DFT results

tetragonal CoAu2Zn5 intermetallic (I4/mmm, #139) | PET-OMat-S (machine-learned potential) (remark: without LO-TO splitting) | ω_max(Γ): 196 cm⁻¹
tetragonal LaY2Sc2 intermetallic (P4/mbm, #127) | PET-OMat-S (machine-learned potential) (remark: without LO-TO splitting) | ω_max(Γ): 224 cm⁻¹
tetragonal Hf5MnRh4 intermetallic (P4/mmm, #123) | PBEsol (remark: without LO-TO splitting) | ω_max(Γ): 235 cm⁻¹
cubic cesium potassium rhodium chloride (Cs2KRhCl6) (Fm-3m, #225) | PBEsol (remark: without LO-TO splitting) | ω_max(Γ): 327 cm⁻¹
rhombohedral actinium gallium fluoride (AcGaF6) (R-3m, #166) | PET-MAD-S 1.6 (machine-learned potential) (remark: without LO-TO splitting) | ω_max(Γ): 594 cm⁻¹
orthorhombic Al1 As1 O4 (Cmmm, #65) | vdW-DF3-opt1 (remark: without LO-TO splitting) | ω_max(Γ): 816 cm⁻¹
orthorhombic Zr2Co2Sn intermetallic (Cmmm, #65) | PBEsol (remark: without LO-TO splitting) | ω_max(Γ): 232 cm⁻¹
rhombohedral P1 S1 Y1 Zn1 (R-3m, #166) | rVV10 (remark: without LO-TO splitting) | ω_max(Γ): 290 cm⁻¹
V2CrCo (P4/mmm) | PET-OMat-S (machine-learned potential) (remark: without LO-TO splitting) | ω_max(Γ): 342 cm⁻¹
Pt2AgCu4 (R3m) | EAM (force field) (remark: without LO-TO splitting) | ω_max(Γ): 255 cm⁻¹
tetragonal Au4Ag3Al intermetallic (P4/mmm, #123) | EAM (force field) (remark: doubtful: it relaxed to a cell whose proportions differ from the given one's by over 8%; without LO-TO splitting) | ω_max(Γ): 233 cm⁻¹
trigonal Cs1 I1 O6 Ti1 (P312, #149) | SevenNet-l3i5 (machine-learned potential) (remark: without LO-TO splitting) | ω_max(Γ): 675 cm⁻¹